Formula	Symmetry	Case	Method	Remark	Work function [eV]
AgBi<sub>6</sub>Pt	R-3	(11-20)-oriented surface, slab thickness = 10.5 Å	PBEsol	-	4.13
InNp<sub>2</sub>Pt<sub>2</sub>	P4/mbm	(100)-oriented surface, slab thickness = 3.8 Å	r²SCAN+SOC	-	3.42
CoSn<sub>4</sub>	Ccce	(010)-oriented surface, slab thickness = 11.5 Å	vdW-DF3-opt1	-	4.39
YZnPS	-	neutral P-on-S antisite in a sheet, 32-atom cell	LDA	doubtful	6.45
MoSe<sub>4</sub>Zr	-	P replacing Se (next to 2 Mo and 1 Zr) in a sheet, substitution level 1/24	r²SCAN	doubtful: a missing or small moment may come from starting with too little spin, or none	5.54
NiRh<sub>4</sub>	Immm	(001)-oriented surface, slab thickness = 19.7 Å	MS0	-	4.69
Sc2BiO2	I4/mmm	(101) surface, 7.0 Å film	r²SCAN	doubtful: the k-mesh, or the interpolation on it, may be too coarse	2.99
IrNiY<sub>2</sub>	P2<sub>1</sub>/m	(010)-oriented surface, slab thickness = 6.1 Å	r²SCAN+rVV10	-	3.60
ScHfZn2	P4/mmm	(110) surface, 9.2 Å film	optB88-vdW	-	3.44
Nb5Mn	P4/mmm	(101) surface, 9.1 Å film	r²SCAN	-	3.55
BiN<sub>2</sub>Sc<sub>4</sub>Sn	P-6m2	(11-20)-oriented surface, slab thickness = 6.6 Å	HSE06	-	3.43
LaCu2GaGe	P4/nmm	(100) surface, 4.2 Å film	PBEsol	-	4.06
AsAu<sub>2</sub>Ba<sub>2</sub>Sn	P-6m2	(11-20)-oriented surface, slab thickness = 9.2 Å	HSE06	-	3.41
molybdenum(IV) telluride (MoTe<sub>2</sub>)	-	Nb replacing Mo in a sheet, substitution level 1/12	HSE06	doubtful: the k-mesh, or the interpolation on it, may be too coarse	5.10
Au<sub>5</sub>Ni	C2/m	(100)-oriented surface, slab thickness = 13.1 Å	HSE06	doubtful	5.04
Ba<sub>2</sub>Zn	I4/mcm	(101)-oriented surface, slab thickness = 13.7 Å	PBEsol+D3(BJ)	-	2.48